DFT results

Q: What does DFT (LDA) give for orthorhombic Ca2Hf3ZrIr4 (C222, orthorhombic) (remark: doubtful: it includes the strain energy of another functional's geometry)?
A: The ΔH_mix relative to CaHf2Ir2 (I4/mmm) and CaZr2Ir2 (I4/mmm) is 0.952 meV atom⁻¹.